Simulation summary

HSEsol predicts that iridarsenite (iridium diarsenide) has a calculated energy gap of 1.46 eV. In experiments on IrAs2 (P21/c), the optical gap is 1.0 eV (arsenopyrite type, powder, 298 K, approximate value, diffuse reflectance).

r²SCAN gives Al5Ir6Mg (#71) a photon-energy span of the hyperbolic band of 0.00 eV, a C* (CIE L*C*h) of 4, a CIE 1976 lightness (L*) of 72.6, an a* (redness/greenness) of 1, a yellowness (b*) of 4 and an intermediate-to-maximum principal plasma frequency ratio of 1.